Relaxed structures from a DFT study of these cases:
- Fe on In's site with added H near the interface of amorphous HfO2 on amorphous In2O3
- Fe on In's site near the interface of amorphous HfO2 on amorphous In2O3

They can include metastable forms and reference structures, such as a clean host or a free molecule. Learned potentials proposed many of the starting structures, and made any amorphous part.

A periodic cell (FeHHf40In51O158, net moment 4 μB), relaxed in HSE06:
251
Lattice="11 0 0 0 11 0 0 0 26.2338" pbc="T T T"
O 10.896 9.514 0.048
Hf 5.51 5.574 0.332
O 9.52 7.195 0.318
Hf 7.721 8.149 0.257
O 5.808 9.501 0.286
O 10.988 4.551 0.419
In 9.841 0.25 0.636
O 1.067 0.871 0.574
O 3.818 6.522 0.554
O 7.752 0.855 0.734
In 1.756 5.712 0.689
O 2.716 3.703 1.004
O 2.772 9.737 1.124
In 5.743 0.393 1.395
In 0.77 2.906 1.417
In 4.279 8.353 1.434
O 3.796 1.323 1.61
O 6.453 7.208 1.637
O 8.661 9.353 1.71
O 9.913 1.974 1.911
In 10.72 8.375 1.946
In 7.966 2.9 2.035
O 5.561 4.681 2.105
O 1.496 7.297 2.126
In 2.131 0.194 2.47
O 6.132 2.081 2.609
In 4.21 3.132 2.694
O 1.025 4.804 2.891
O 8.299 4.779 2.955
O 0.232 10.204 3.107
O 5.662 10.264 3.237
O 1.366 1.99 3.295
In 6.58 5.958 3.431
O 4.202 7.645 3.414
In 7.488 9.267 3.375
In 10.168 5.355 3.616
In 2.364 6.521 3.831
O 10.07 7.456 3.768
In 10.289 1.475 3.941
O 8.264 2.083 4.096
O 3.491 4.583 4.173
O 7.222 7.609 4.463
O 2.691 10.614 4.514
In 6.352 1.027 4.551
O 4.362 2.098 4.628
In 1.591 3.654 4.655
O 10.454 3.463 4.758
In 4.24 9.125 4.902
O 7.937 10.522 4.936
In 0.825 9.654 5.081
O 6.428 5.084 5.405
O 2.249 8.095 5.352
In 8.332 3.61 5.559
O 1.291 5.622 5.589
In 8.994 7.537 5.637
O 10.707 0.501 5.702
O 9.252 5.508 5.685
In 4.81 3.806 5.801
In 3.227 0.944 6.115
O 5.115 10.79 6.128
O 6.691 2.463 6.19
O 1.822 2.581 6.425
O 10.398 8.914 6.486
O 4.671 8.015 6.667
In 9.008 10.553 6.677
In 10.776 4.966 7.034
In 2.623 6.748 7.012
In 6.043 6.415 7.148
O 4.198 5.282 7.228
O 7.646 7.905 7.179
O 4.228 2.417 7.429
O 9.649 3.138 7.433
In 0.344 1.591 7.535
O 1.908 10.921 7.569
In 6.014 1.393 7.8
In 5.764 9.37 7.955
O 7.417 10.803 8.032
O 1.574 5.034 8.161
O 10.132 6.485 8.335
O 10.15 0.106 8.4
In 2.958 3.609 8.539
O 7.313 5.18 8.585
In 0.387 9.247 8.595
O 1.777 7.687 8.656
O 4.721 0.003 8.928
In 8.301 7.193 9.077
O 5.976 7.657 9.123
O 1.522 2.16 9.359
In 8.681 3.493 9.353
O 6.633 2.446 9.515
In 2.69 0.34 9.552
O 9.599 8.882 9.721
In 0.679 6.021 9.769
O 10.443 4.32 9.994
In 8.683 10.823 10.024
In 6.024 4.564 10.127
H 3.118 7.47 10.101
O 4.044 4.178 10.168
O 1.395 9.98 10.385
O 9.308 1.822 10.645
In 5.656 0.883 10.746
O 6.765 10.127 10.735
O 3.364 7.451 11.043
In 0.371 2.866 11.114
O 7.951 7.299 11.146
Fe 5.853 8.013 11.097
O 3.686 1.085 11.249
O 7.761 4.275 11.33
O 1.643 4.801 11.524
O 0.409 7.165 11.468
O 5.639 5.978 11.638
In 3.642 5.381 11.948
In 9.648 8.271 11.852
In 1.855 8.674 11.908
O 8.985 10.271 12.138
In 8.281 2.611 12.446
O 6.667 1.273 12.483
In 7.556 5.933 12.692
O 1.132 1.743 12.762
In 3.183 2.126 12.948
O 10.223 3.672 12.868
In 0.188 5.518 12.985
O 5.778 8.679 13.013
O 4.446 3.697 13.131
In 7.04 10.305 13.083
O 0.185 9.026 13.33
O 9.44 6.766 13.42
O 3.102 9.084 13.483
In 10.146 10.762 13.774
O 9.276 1.598 14.029
O 3.818 6.168 14.014
O 7.229 3.434 14.24
O 1.509 4.085 14.274
Hf 0.182 2.655 14.54
O 6.557 5.992 14.51
O 3.706 0.966 14.574
Hf 4.542 8.075 14.585
O 8.821 9.306 14.696
Hf 5.428 4.226 14.823
O 0.751 6.463 14.796
In 2.247 10.433 14.773
O 6.923 0.298 15.121
O 0.533 0.556 15.138
Hf 10.435 7.95 15.207
Hf 2.437 5.524 15.498
Hf 7.974 2.148 15.65
O 9.71 3.554 15.702
O 6.224 8.416 15.651
O 1.18 8.893 15.745
O 3.605 3.866 15.908
O 3.857 9.743 16.047
Hf 4.946 0.589 16.197
O 9.132 6.448 16.229
O 5.912 2.554 16.275
O 3.4 7.2 16.279
Hf 7.097 6.811 16.424
Hf 8.056 9.978 16.51
O 9.195 0.712 16.581
O 0.978 2.457 16.568
O 5.728 5.289 16.7
O 9.939 9.078 16.962
Hf 9.376 4.698 17.29
Hf 2.356 8.564 17.33
Hf 0.146 0.835 17.415
O 1.812 5.07 17.385
O 8.047 3.175 17.509
O 6.283 10.735 17.491
O 3.652 1.126 17.612
Hf 2.611 3.14 17.636
O 7.569 8.336 17.725
Hf 6.268 3.954 18.034
O 1.438 10.388 17.96
O 0.778 7.473 18.113
O 7.64 5.587 18.269
O 4.433 3.394 18.571
O 10.643 4.461 18.758
O 8.543 10.271 18.845
O 1.521 1.695 18.948
Hf 10.122 8.604 18.95
O 10.095 1.569 19.03
Hf 6.594 9.657 19.136
O 3.214 9.049 19.18
Hf 1.262 5.826 19.335
Hf 2.939 0.152 19.392
O 5.825 7.858 19.485
O 2.161 3.898 19.633
O 3.182 6.271 19.621
O 9.043 7.244 19.897
O 4.986 10.731 19.921
Hf 0.259 2.946 20.129
O 6.139 4.466 20.101
Hf 7.147 6.406 20.233
O 10.557 9.97 20.345
Hf 8.975 0.571 20.432
Hf 4.112 3.66 20.536
O 7.238 1.796 20.612
O 0.462 7.505 20.588
Hf 4.029 7.686 20.558
O 3.68 1.695 20.805
O 7.213 10.241 21.068
O 0.308 4.939 21.154
O 1.982 10.73 21.239
O 9.63 2.46 21.338
O 8.447 5.141 21.297
Hf 5.658 0.768 21.542
O 5.476 6.635 21.555
Hf 7.457 3.493 21.846
Hf 0.881 9.11 21.807
Hf 9.911 6.55 21.851
O 1.128 2.483 21.986
O 3.223 4.707 21.984
O 7.818 7.575 22.027
O 5.398 2.846 22.149
O 2.775 8.066 22.09
O 9.319 0.126 22.394
O 10.02 8.523 22.674
Hf 2.522 1.087 22.817
O 4.29 10.94 22.75
Hf 8.052 9.559 22.909
Hf 1.341 4.465 22.994
O 6.476 4.783 23.214
O 0.687 6.482 23.152
Hf 10.264 1.775 23.277
Hf 6.485 6.807 23.406
O 6.806 0.305 23.537
O 8.242 2.758 23.505
Hf 4.448 4.408 23.634
O 6.16 8.838 23.644
O 0.855 0.578 23.794
O 3.039 2.823 23.83
O 9.273 6.261 23.932
O 1.148 9.018 23.892
O 10.788 3.647 23.985
O 4.58 6.439 24.046
Hf 2.614 7.301 24.07
O 2.517 5.223 24.469
Hf 5.039 10.31 24.562
Hf 10.465 7.871 24.732
O 8.576 9.005 24.825
O 3.168 0.465 24.882
O 3.507 8.941 24.941
O 9.407 1.113 25.019
Hf 7.475 1.751 25.105
In 9.441 4.694 25.307
O 6.9 6.57 25.44
O 4.987 3.925 25.538
O 5.513 1.15 25.589
O 1.234 7.276 25.623
Hf 1.788 10.155 25.566
In 3.581 2.276 25.893
O 7.915 3.547 26.174
